Simulation summary

amorphous Ga-Zn-O with Ga:Zn = 2:1, O atom (bonded to 2 Ga and 1 Zn; 2.88 Å from the defect) at an O vacancy with one H 3.4 Å away (charge +1; as H on metal; the missing O was bonded to 2 Ga and 1 Zn; the metals nearest to the vacant site are Ga at 1.7 Å, Ga at 2.0 Å, Zn at 2.1 Å, Ga at 3.3 Å and Zn at 3.4 Å); r²SCAN (remark: such values missed their lab check; a learned potential made the glass); quadrupole coupling C_Q of ¹⁷O: 4.72 MHz; field-gradient asymmetry η: 0.28
amorphous Ga-Zn-O with Ga:Zn = 5:1, O atom (bonded to 3 Ga; 3.01 Å from the defect) at interstitial H (charge +1; as a hydroxyl; nearest metals Ga at 2.4 Å, Ga at 2.4 Å, Ga at 2.8 Å, Ga at 3.0 Å and Ga at 3.1 Å); LAK on r²SCAN geometries (remark: such values missed their lab check; a learned potential made the glass); quadrupole coupling C_Q of ¹⁷O: 4.24 MHz
amorphous In-Ga-Zn oxide (In:Ga:Zn = 5:1:6), O atom (bonded to 2 In and 2 Zn at 1.99 to 2.27 Å), defect-free, quenched sample 7; r²SCAN (remark: such values missed their lab check; a learned potential made the glass); quadrupole coupling C_Q of ¹⁷O: -2.98 MHz; field-gradient asymmetry η: 0.81
amorphous In-Ga-Zn oxide (In:Ga:Zn = 2:3:1), O atom (bonded to 1 In and 2 Ga; 2.82 Å from the defect) at an O vacancy with one H 4.2 Å away (charge -1; as H on metal; the missing O was bonded to 2 In and 2 Ga; the metals nearest to the vacant site are In at 1.6 Å, Zn at 1.8 Å, Ga at 1.9 Å, Ga at 3.1 Å and Ga at 3.6 Å); LAK on r²SCAN geometries (remark: such values missed their lab check; a learned potential made the glass; it may ionize in a larger cell; metals trap two of the electrons, and in HSE06 such forms are almost never as stable as charge +1); quadrupole coupling C_Q of ¹⁷O: 4.55 MHz